[r²SCAN ΔSCF on r²SCAN+rVV10 geometries] clean monoclinic HfO2(-111) surface, C atom (bonded to 3 H and C; one of 2 alike) of intact adsorbed iPrOH, adsorption density 0.76 nm⁻² (remark: not checked against measurements): core-level C 1s binding-energy shift (relative to C bonded to 3 H and C in gaseous iPrOH) = -0.20 eV, initial-state part of the C 1s shift (relative to C bonded to 3 H and C in gaseous iPrOH) = 0.84 eV, final-state (screening) part of the C 1s shift (relative to C bonded to 3 H and C in gaseous iPrOH) = -1.04 eV
[HSE06 on r²SCAN+rVV10 geometries] Ti-doped polar orthorhombic HfO2 (Pca2₁) with Ti on 6.25% of cation sites, zero pressure, single Hf30Ti2O64 SQS realization, uniform (no nucleation or domain walls) switching via Pbcm with through-plane O displacement past the cations (remark: not checked against measurements): ferroelectric switching barrier = 181.4 meV per formula unit